DFT results

Q: What does PBEsol on HSE06 geometries give for the (N_O + Ga_Zr) complex in monoclinic ZrO2 (space group P2_1/c) (charge +3, spin 1/2, on the O site with 3 Zr at a mean 2.09 Å, about C1 symmetry, nucleus: O with 1 N at 1.29 Å and 2 Zr at 2.18 to 2.43 Å, 1.29 Å from the atom with the most spin)?
A: The isotropic ¹⁷O hyperfine coupling a is -9.87 MHz, the axial ¹⁷O hyperfine coupling b (A∥ = a + 2b) is -40.3 MHz, the quadrupole coupling eQVzz/h of ¹⁷O is -10.9 MHz and the net spin on the atom (in its Voronoi cell) is 0.241 electrons.

Q: What does transition-state theory on r2SCAN+rVV10 give for the reaction PH3(g) → PH2* + H* (dissociative adsorption; PH2 goes to the Al atom and H to the N atom) at two top atoms that face each other across a trough (bare Al and bare N) on pristine AlN(10-10) (in-plane supercell area of 1.23 nm²) (remark: this method missed its lab check on barriers)?
A: The log10 of the rate constant of crossing the barrier in s⁻¹ (from the adsorbed state, 1100 °C) is 12.3, the log10 of the rate constant of crossing the barrier in s⁻¹ (from the adsorbed state, 1350 °C) is 12.5 and the log10 of the rate constant of crossing the barrier in s⁻¹ (from the adsorbed state, 1600 °C) is 12.6.

Task: estimate the r2SCAN result for an extra Ar atom in amorphous Ta4N5 (in one cell, at the most stable site, with nearby atoms Ta 2.64, N 2.76, Ta 2.95, N 2.96, N 3.03, N 3.03, Ta 3.23, Ta 3.37 Å away) (remark: a most stable site has a host atom moved to another place, and a lower one may have been missed; a learned potential made the glass).
Answer: vibrational frequency of Ar in the fixed host (lowest of three modes) 137 cm⁻¹, vibrational frequency of Ar in the fixed host (middle of three modes) 170 cm⁻¹ and vibrational frequency of Ar in the fixed host (highest of three modes) 244 cm⁻¹

Task: estimate the LAK on r2SCAN geometries result for a Zn atom (bonded to 3 O and 1 H; to 4 O without the defect; 1.88 Å from the defect) at an O vacancy holding one H (charge +1; as H on metal; the missing O was bonded to 1 In and 2 Zn; nearest metals Zn at 1.9 Å, Zn at 2.0 Å, In at 2.1 Å, In at 3.3 Å and Ga at 3.4 Å) in a-InGaZnO (In:Ga:Zn = 3:1:2) (remark: such values missed their lab check; a learned potential made the glass; the sign means little, as η is near 1).
Answer: quadrupole coupling C_Q of ⁶⁷Zn 21.0 MHz

Q: What does ωB97M-V/SMD//B3LYP-D4 give for the aqueous-phase reaction Hf(OH)3-OHf(OH)3 + H2C2O4 breaking the Hf-O bond (cluster model of HfO2) (plus 3 explicit H2O, etchant conc. 1 M, route beginning with attachment of the incoming group to the metal) (remark: this method missed its lab check; the metal has fewer neighbors than in many solids, so may react far more easily than its film; the metal may hold too few waters; ωB97M-V's barriers on metals are below measured ones; forms with a further bridge, which can be much lower, were left out)?
A: The gas-phase electronic part of the Gibbs energy barrier at 25 °C is 34.5 kJ/mol, the continuum solvation part of the Gibbs energy barrier at 25 °C is 16.3 kJ/mol, the zero-point part of the Gibbs energy barrier at 25 °C is -2.7 kJ/mol, the thermal enthalpy part of the Gibbs energy barrier at 25 °C is -3.5 kJ/mol and the entropic (-TΔS) part of the Gibbs energy barrier at 25 °C is 8.9 kJ/mol.

Q: What does HSE06-D3(BJ)//r2SCAN+rVV10 with a ωB97M-V cluster correction give for the etch step (*O)3Si(OH) + HF(g) + HF(g) → (*O)2SiF(OH) + *OH + HF(g) (HF breaking the Si-O back bond, with a second HF as the proton's relay) on TMS-functionalized amorphous SiO2 with 2.1 O-TMS groups/nm² and 2.1 OH groups/nm² (at the silicon atom originally bound to oxygen at 1.60, 1.61, 1.62 and 1.65 Å, with the 1.60 Å bond being cleaved, 1.45 nm² slab model) (remark: not checked against measurements; a better way to the gas may need less; one patch of a glass that a learned potential made; one site of one small amorphous model)?
A: The desorption energy of the gaseous product is 0.39 eV.

Task: estimate the r2SCAN ΔSCF result for an O atom (of a hydroxyl; neighbours In at 2.23 Å (which has 6 O), In at 2.26 Å (5 O); H at 0.971 Å; 0.97 Å from the defect) at interstitial H (charge +1; as a hydroxyl; nearest metals In at 2.6 Å, In at 2.6 Å, In at 2.8 Å, Ga at 2.8 Å and Ga at 3.0 Å) in non-crystalline In-Ga oxide of metal composition In:Ga = 2:1 (remark: a learned potential made the glass; without the cell's charged background, about 0.2 eV higher per unit of positive charge).
Answer: core-level O 1s binding-energy shift (relative to its element's mean in the defect-free film) 1.23 eV

Q: What does PBE0-D3(BJ) on r2SCAN+rVV10 geometries give for the reaction Si-O + HF → Si-F + H-O of one molecule with one Si-O bond in Y2Si2O7 with an amorphous structure (scission of a representative 1.67 Å bond, with 4 O around the attacked silicon and 2 Si subtending 123° at the leaving oxygen) (remark: a learned potential made the glass; the highest of 2 saddles; the H passes by way of another atom; a higher saddle may lie on the way)?
A: The calculated gap of the cell at Γ (at the transition state) is 6.73 eV.